Computed values

## ZrGa on a CdTe(001) substrate
DFT-r2SCAN results
interfacial energy γ: 0.14 J/m²